amorphous In-Ga oxide (In:Ga = 1:2), Ga atom (bonded to 4 O at 1.80 to 1.90 Å) (the 3rd highest in coupling of 5 such), defect-free, quenched sample 6; LAK on r2SCAN geometries (remark: such values missed their lab check; a learned potential made the glass); ⁷¹Ga NMR quadrupolar coupling parameter C_Q: 9.5 MHz
amorphous indium gallium zinc oxide with an atomic ratio of In:Ga:Zn = 3:2:1, Zn atom (bonded to 4 O; 3.59 Å from the defect) at an O vacancy (charge +2; the missing O was bonded to 1 In, 1 Ga and 1 Zn; nearest metals Ga at 2.2 Å, In at 2.5 Å, Zn at 2.6 Å, In at 3.1 Å and Ga at 3.5 Å); r²SCAN (remark: not checked against measurements; a learned potential made the glass; without the cell's charged background, about 0.2 eV higher per unit of positive charge; with the core hole its sign may differ); initial-state Zn 1s core-level binding energy shift relative to the Zn average in the defect-free film: 0.36 eV; Zn 1s BE shift (initial state only, same atom, defective minus pristine): 0.07 eV
(001) CuCl2 surface, reaction Cu* + 2 Cl* + 2 HNMe2(g) → Cu vacancy + Cu(NMe2)2(g) + 2 HCl(g) at a top Cu atom (originally bonded to 4 Cl), cell area 1.67 nm²; r2SCAN+rVV10 (remark: this method missed its lab check on which materials etch; a lower magnetic state may exist); ΔE_rxn per atom removed (overall reaction): 4.61 eV
wurtzite AlN (space group P63mc), O on N's site next to Ti on Al's site, charge +1, spin 1/2, about Cs symmetry, nucleus: Al with 3 N at 1.85 to 1.88 Å and 1 O at 1.93 Å, 3.08 Å from the atom with the most spin; r2SCAN on HSE06 geometries (remark: the isotropic part lacks core polarization); ²⁷Al Fermi contact coupling A_iso: 4.42 MHz; b(²⁷Al) = (A_∥ − A_iso)/2: 0.49 MHz
an O vacancy holding one H in amorphous In-Nb oxide (In:Nb = 5:1); DD-PBE0 (remark: a learned potential made the glass; not checked against measurements; single trapped electrons weren't searched, and may be lower in hybrids; some of its traps are shallow in r2SCAN, and may ionise in a larger cell); std. dev. of the charge-state transition level ε(+1/-1) over sites: 0.27 eV; site-to-site standard deviation of the +1/-1 thermodynamic transition level, allowing any energy-lowering hop in each charge state: 0.24 eV
amorphous In-Zn oxide (In:Zn = 1:5), In atom (bonded to 5 O and 1 H; to 6 O without the defect; 2.21 Å from the defect) at an O vacancy holding one H (charge +1; as H on metal; the missing O was bonded to 2 In and 2 Zn; nearest metals Zn at 1.9 Å, In at 2.2 Å, In at 2.4 Å, Zn at 2.7 Å and Zn at 3.6 Å); HSE06 on r2SCAN geometries (remark: such values missed their lab check, which had only other elements; a learned potential made the glass); ¹¹⁵In NMR quadrupolar coupling parameter C_Q: -316 MHz
diffusion of the Ti self-interstitial along the (101) twin boundary in C54 TiSi2, with a the shortest axis and c the longest; PBEsol (remark: not checked against measurements); segregation energy relative to the same defect in bulk TiSi2 (negative = favourable): 0.23 eV
wurtzite GaN, F_i-Li_Ga pair, charge -2, spin 1/2, about Cs symmetry, nucleus: Li with 1 F at 1.76 Å and 3 N at 2.01 to 2.06 Å, part of the defect, 2.87 Å from the atom with the most spin; PBEsol on HSE06 geometries; isotropic HFCC of ⁷Li: 0.79 MHz; ⁷Li dipolar hyperfine coupling T (A∥ = a_iso + 2T): 1.15 MHz; ⁷Li quadrupolar coupling constant C_Q: -0.28 MHz; N↑ − N↓ in the atom's Voronoi cell: 0.002 electrons
amorphous indium-zinc oxide (2:1 In:Zn), random O atom, pristine; r2SCAN with half a core hole (remark: such values missed their lab check; a learned potential made the glass); mean of 64 site-resolved O K-edge NEXAFS onsets (threshold of 0.25 Mb, spectra broadened by 1 eV and calibrated to the experimental peak of ZnO): 531.40 eV; O K-edge onset (σ = 0.25 Mb, 1 eV broadening, calibrated to expt. ZnO peak, min. of 64 sites): 530.70 eV; max E_onset of the O K edge (64 sites, σ_abs = 0.25 Mb, broadening 1 eV, aligned to exp. ZnO peak): 532.73 eV; SD (1σ) of the O K-edge XANES onset energy over 64 sites: 0.35 eV; photon energy at which the O K-edge cross-section first reaches 0.25 Mb, averaged over the 4 sites bonded to 2 In and 1 Zn (1 eV broadening, calibrated to the measured ZnO peak): 530.90 eV; photon energy at which the O K-edge cross-section first reaches 0.25 Mb, averaged over the 9 sites bonded to 2 In and 2 Zn (1 eV broadening, calibrated to the measured ZnO peak): 531.48 eV
AsGa (space group F-43m), Au_Ga at the Ga core of the perfect 60° dislocation, Burgers vector 1/2⟨110⟩, line along ⟨110⟩, glide plane (111), core structure: glide set, with a 5/7 ring and a single period, one defect per 16.0 Å of line; r²SCAN; shortest interatomic distance from Au in the bulk crystal (charge state -1): 2.49 angstrom; net charge on the gold atom from Löwdin population analysis, for the bulk defect with total charge -1: 0.67 e; Hirshfeld μ(Au), bulk site, charge state -1: 0.20 μB
Hf on Mo's site beside an adatom of H in free-standing monolayer 2H-MoSe2; HSE06 (remark: the same atoms are lower as another defect; not checked against measurements); complex binding energy (neutral pair from neutral constituents, energy cost of separating the pair): 1.35 eV
reaction Ti(CH3)2Cp2* → Ti(CH3)Cp2* + CH3* on Si/Ti-terminated Ti5Si3(0001); harmonic transition-state theory on optB88-vdW//rev-vdW-DF2 (remark: the same calculation in rev-vdW-DF2 missed its lab check on barriers; the program warned about an electronic state); log10(k_f/s⁻¹) at 200 °C: 3.0; log10(k_f/s⁻¹) at 300 °C: 4.6; log10(k_f/s⁻¹) at 400 °C: 5.7; log10 of the probability of reaction per surface impingement from the gas at 300 °C: 0.0
perovskite BaZrO3 with 2 substitutional Al_Zr and 1 V_O in 8 formula units, energetically lowest arrangement found, zero-stress geometry, Amm2 (No. 38); r2SCAN+rVV10 (remark: not checked against measurements; its symmetry isn't settled); mean bond distance around Ba: 2.921 angstrom; shortest Ba–X bond (X = any bonded atom): 2.853 angstrom; effective number of nearest neighbors around Ba: 11.4; max. Ba displacement from ideal site: 0.05 angstrom; mean bond distance around Zr: 2.088 angstrom; shortest Zr–X bond (X = any bonded atom): 2.042 angstrom
rutile GeO2 (P42/mnm) with Sn at 4.17% of the Ge positions and a dopant density of 1.5 × 10²¹ /cm³, neutral dopants in a periodic supercell, undoped r2SCAN lattice parameters, without SOC; HSE06 on r2SCAN geometries (remark: not checked against measurements); folding-corrected conduction band slope dE/dk relative to the undoped band's, at the energy one electron per dopant would fill up to: 0.99; unfolded conduction-band spectral weight at the Fermi level expected for one electron per dopant: 99 %; projection of the conduction band onto Sn atoms at the Fermi energy for one electron per dopant atom: 1.6 %; projection of the pristine host conduction band onto the atom the dopant replaces, at the Fermi energy assuming one electron per dopant: 2.4 %
Sc- and W-codoped o-HfO2 (Pca2₁), Sc at 12.5% and W at 6.25% of the cation sublattice, fully relaxed, one Hf26Sc4W2O64 special quasirandom structure (SQS), single-domain, x_1 along the long axis and x_3 along P, with P referenced to fluorite; r2SCAN+rVV10 (remark: not checked against measurements); piezoelectric modulus d33: -2.2 pm/V; piezoelectric modulus d31: -5.0 pm/V; piezoelectric modulus d32: -2.0 pm/V; piezoelectric modulus d15: -4.4 pm/V; piezoelectric modulus d24: 6.2 pm/V; piezoelectric strain coefficient d33,f of a laterally clamped film, along c: -4.11 pm/V
CH3CH2CH2CH3 adsorbate on Ni2Al3(10-11), Al-terminated; optB88-vdW//rev-vdW-DF2 (remark: the same calculation in rev-vdW-DF2 missed its lab check on binding energies); Gibbs adsorption energy within the harmonic approximation at 200 °C and 10 Pa: 0.61 eV; Gibbs adsorption energy within the harmonic approximation at 300 °C and 10 Pa: 0.83 eV; Gibbs adsorption energy within the harmonic approximation at 400 °C and 10 Pa: 1.04 eV
NW (space group Pm-3m), Ar_i diffusion, in its equilibrium configuration Ar kicks out a host N atom and occupies its site; RPBE on rescaled r2SCAN geometries (remark: not checked against measurements; the lowest interstitial has a host atom off its site, which may take a high barrier to reach; in the undisturbed crystal it would dissolve less, bind to vacancies much more strongly and perhaps move faster; the small cell strains the interstitial, raising its energy; a lower path may have been missed; reaching this path from the most stable site may cost more); activation barrier for 3D migration neglecting zero-point vibrational energy: 3.31 eV; energy barrier to diffusion in 3D with zero-point vibrational energy from r2SCAN: 3.32 eV
gaseous Fe(CO)3(NMe3), name: tricarbonyl(trimethylamine)iron; binary-encounter-Bethe (BEB) theory on G0W0 levels//ωB97X-D3(BJ) (remark: not checked against measurements); σ_ion (total, electron impact, 50 eV): 22.6 Å²; σ_ion (total, electron impact, 70 eV): 24.8 Å²; σ_ion (total, electron impact, 100 eV): 25.0 Å²; σ_ion (total, electron impact, 200 eV): 21.2 Å²; σ_ion (total, electron impact, 500 eV): 13.2 Å²; σ_ion (total, electron impact, 1000 eV): 8.23 Å²
4H-CSi (space group P63mc), complex formed by vanadium substituting for silicon and boron substituting for carbon, 4H polytype, charge -1, spin 1/2, on the quasi-cubic site of C and the quasi-cubic site of Si, about Cs symmetry, nucleus: Si with 4 C at 1.86 to 1.89 Å, 3.11 Å from the atom with the most spin, mean of 2 alike; r2SCAN on HSE06 geometries (remark: a mean over unlike nuclei or directions; sensitive to the k-mesh); N↑ − N↓ in the atom's Voronoi cell: 0.011 electrons
heavily selenium-doped 3C-SiC (F-43m, doping concentration 3.0×10²¹ cm⁻³, 6.25% C-site substitution), neutral dopants in a periodic supercell, undoped r2SCAN lattice parameters, without SOC; HSE06 on r2SCAN geometries (remark: this method missed its lab check; the Fermi level is uncertain); E_F − E_VBM: 3.119 eV
alpha-quartz O2Si (space group P3221), Cu_i-Al_Si pair, charge +1, C1 symmetry, local vibrational mode: the 2nd highest of 2, mostly of atoms other than the defect's Al, in a phonon gap; HSE06 at r2SCAN's lattice (remark: its lab check passed, but had no case like this; may lie within the host's longitudinal optical band); vibrational frequency in the harmonic approximation: 915 cm-1
rearranged form of fluorinated β-Ga2O3(010), with terminal F and bridging F, recoil ejection of O from the surface, kick 25° from the outward normal at a random open azimuth to the O atom, which has 3 O-Ga bonds to the surface and lies 1.75 Å below the highest atom, 1.37 nm² cell at 0 K; PBEsol on r2SCAN geometries (remark: not checked against measurements); energy to remove a neutral O atom to infinity without relaxation: 8.09 eV
unfunctionalized NiAl(110), ordered monolayer of the thiol C2H6S (R-SH → RS* + ½ H2, R = ethyl), 1-molecule cell, 4.33 molecules/nm²; rev-vdW-DF2 (remark: this kind of calculation missed its lab check); SAM thickness (uncoated surface's top atom to molecules' top atom, H atoms excluded): 3.6 angstrom
polar orthorhombic HfO2 (space group Pca21), F_O-Al_Hf pair, charge -1, spin 1/2, on the O site with 3 Hf at a mean 2.10 Å, about C1 symmetry, nucleus: F with 1 Al at 1.94 Å and 2 Hf at 2.40 to 2.47 Å, part of the defect, 2.47 Å from the atom with the most spin; HSE06 (remark: this charge is never the stable one; the electron may be partly the host's own); N↑ − N↓ in the atom's Voronoi cell: 0.067 electrons; s contribution to the site's PAW-sphere spin magnetisation: 0.002 electrons; site-projected net spin of p character (PAW sphere): 0.010 electrons